Mg$_3$CdHg$_4$O$_8$ (Pm) by MACE-MPA-0 (machine-learned potential) → lowest zone-center optical phonon frequency (negative if imaginary) 20.09 1/cm
GaAlAs$_2$ (P3m1) by DFT-PBE → volumetric mass density 4.329 g cm⁻³, average nearest-neighbor distance ⟨d$_{NN}$⟩ 2.483 Å, a-axis length 4.047 Å, lattice constant c 20.00 Å, mean distance d$_{avg}$ of the 4 nearest atoms from the As site 2.486 Å
TaNbV$_2$O$_{10}$ (Amm2), +3% biaxial strain in the (001) plane by DFT-HSE06 → computed minimum direct energy gap 3.064 eV
1T-HfSe2 (P-3m1), +0.75% biaxial strain in the (0001) plane by DFT (LDA) (remark: without LO-TO splitting) → maximum zone-center phonon frequency (no LO-TO splitting) 216 1/cm
Be (P4$_2$/mnm) by DFT-r2SCAN → volumetric mass density 1.868 g cm⁻³, average nearest-neighbor distance ⟨d$_{NN}$⟩ 2.157 Å, a-axis length 3.745 Å, lattice constant c 2.285 Å, minimum pair distance r$_{min}$ around Be sites 2.157 Å [experiment: Be (70-layer polytype, P63/mmc): density 1.85 g/cm³ (polycrystal, grade I-70H)]
SiBiI (P3m1) by DFT-HSE06 → computed E$_{gap}$ 0.0 eV
TlGaSeTe (P4mm), at 2 GPa by DFT-PBEsol → computed E$_{gap}$ 0.0 eV
CuGaW2O8 (P2) by DFT-PBE → shortest Ga–neighbor distance in the first coordination shell 1.993 Å, maximum first-shell Ga–neighbour separation r$_{max}$ 2.080 Å
In2GaAlP4 (R3m), at 2 GPa by r2SCANh → computed minimum direct energy gap 1.871 eV
FeWSn$_2$ (P2$_1$), +1.6% biaxial strain in the (010) plane by DFT-PBE → maximum first-shell W–neighbour separation r$_{max}$ 3.085 Å, strain perpendicular to the (010) plane -1.239 %
ZnTlGaO4 (R3m) by DFT-PBEsol → a-axis length 3.385 Å, lattice constant c 25.98 Å, volumetric mass density 7.800 g cm⁻³, average nearest-neighbor distance ⟨d$_{NN}$⟩ 1.999 Å, shortest Tl–neighbor distance in the first coordination shell 2.259 Å, maximum first-shell Tl–neighbour separation r$_{max}$ 2.276 Å
HfSiO$_4$ (Cmmm), at 6 GPa by HSE06@PBE → computed minimum direct energy gap 3.801 eV